compound & space group & method & remark & maximum zone-center phonon frequency (no LO-TO splitting) [1/cm] \\
\hline
NaCu$_{2}$NbS$_{4}$ & #111 & r2SCAN+rVV10 & without LO-TO splitting & 432 \\
BiB$_{3}$S$_{6}$ & #146 & r2SCAN+rVV10 & without LO-TO splitting & 968 \\